Q: What does HSE06 hybrid DFT give for the vacancy–arsenic complex (Va_O–As_Si) in alpha-quartz silica (M_tot = 1 μ_B at q = +2, M_tot = 0 μ_B at q = +1, metastable state at q = +2)?
A: The E(+/2+) - E_VBM is 0.43 eV and the E_CBM - E(+/2+) is 7.39 eV.

Q: What does DD-RSH-CAM give for a substitutional lanthanum impurity at the aluminum site in magnesium aluminate spinel (remark: less sure for a partly filled d or f shell; the host's gap may be too wide; the carriers may be the host's own)?
A: The E(0/+) - E_VBM is 1.87 eV and the E_CBM - E(0/+) is 7.37 eV.

Q: What does r2SCAN with HSE06 band edges give for interstitial chromium in cubic boron arsenide (remark: a lower state may be missing; less sure for a partly filled d or f shell)?
A: The E(0/+) - E_VBM is 0.65 eV and the E_CBM - E(0/+) is 1.17 eV.

Q: What does HSE06 hybrid DFT give for interstitial copper in arsenic triselenide (C2/m, no. 12) (remark: a lower state may be missing; less sure for a partly filled d or f shell; this method missed its lab check)?
A: The E(-/+) - E_VBM is 0.80 eV and the E_CBM - E(-/+) is 0.22 eV.

Task: estimate the r2SCAN meta-GGA result for amorphous indium gallium oxide (1:5 In:Ga) with one O replaced by N (O site, first coordination shell in the undefected structure: 2 Ga (1.83, 1.85 Å) + 1 In (2.13 Å)) (remark: a learned potential made the glass; not checked against measurements, and a related check on crystals missed; one site in one model).
Answer: E(-/+) - E_VBM 1.01 eV

Task: estimate the r2SCAN with HSE06 band edges result for a substitutional chromium impurity at the hafnium site in hafnium oxide (Pca21, no. 29) (remark: less sure for a partly filled d or f shell; the host's gap may be too narrow; this method missed its lab check).
Answer: E(+/2+) - E_VBM 0.84 eV, E_CBM - E(+/2+) 5.24 eV, E(0/+) - E_VBM 1.36 eV, E_CBM - E(0/+) 4.72 eV, E(-/0) - E_VBM 1.97 eV and E_CBM - E(-/0) 4.12 eV

Q: What does G0W0 from r2SCAN + r2SCAN relaxation energies give for interstitial chlorine in rutile germanium dioxide (remark: a lower state may be missing; a charge may not be stable; the host's gap may be too narrow; not converged with the cell's size; not checked against measurements)?
A: The E(+/2+) - E_VBM is 0.82 eV.

Task: estimate the dielectric-dependent range-separated hybrid r2SCAN result for Ta substituting for Mo adjacent to V_Te in free-standing monolayer 2H-MoTe2 (remark: such values missed their lab check).
Answer: E(0/+) - E_VBM 0.11 eV, E_CBM - E(0/+) 1.80 eV, Fermi-level position of the +1/0 charge-state transition, with the vacuum level as zero -5.29 eV, E(-/0) - E_VBM 0.77 eV, E_CBM - E(-/0) 1.13 eV and Fermi-level position of the 0/-1 charge-state transition, with the vacuum level as zero -4.63 eV

Q: What does DD-r2SCAN give for the vacancy–nitrogen complex (Va_C–N_C) in 4H-silicon carbide (P63mc, no. 186) (charge-state-specific ground-state geometry) (remark: not checked against measurements)?
A: The E(-/0) - E_VBM is 2.32 eV, the pressure derivative of the (0/-1) level position above the valence-band maximum is 7 meV/GPa and the pressure coefficient of the depth of the (0/-1) charge transition level below the conduction band edge is -4 meV/GPa.

Task: estimate the rev-vdW-DF2 result for an adatom of Au on free-standing puckered monolayer SnSe (remark: one charge is never the lowest in HSE06 (negative U); such values missed their lab check).
Answer: E(0/+) - E_VBM 0.81 eV, E_CBM - E(0/+) 0.20 eV, Fermi-level position of the +1/0 charge-state transition, with the vacuum level as zero -3.72 eV, E(-/0) - E_VBM 0.24 eV, E_CBM - E(-/0) 0.78 eV and Fermi-level position of the 0/-1 charge-state transition, with the vacuum level as zero -4.30 eV

Q: What does r2SCAN meta-GGA give for a substitutional copper impurity at the gallium site in gallium nitride (total spin moment of 2 μB in the 0 charge state and 1 μB in the -1 charge state) (remark: this method missed its lab check)?
A: The E(-/0) - E_VBM is 0.93 eV and the E_CBM - E(-/0) is 1.43 eV.

Task: estimate the HSE06 hybrid DFT result for a substitutional copper impurity at the zirconium site in HZO (P-1, no. 2) (atomically ordered alloy) (remark: less sure for a partly filled d or f shell; the host's gap may be too narrow; this method missed its lab check).
Answer: E(-/+) - E_VBM 1.05 eV, E_CBM - E(-/+) 4.40 eV, E(2-/-) - E_VBM 1.43 eV, E_CBM - E(2-/-) 4.02 eV, E(3-/2-) - E_VBM 4.31 eV and E_CBM - E(3-/2-) 1.14 eV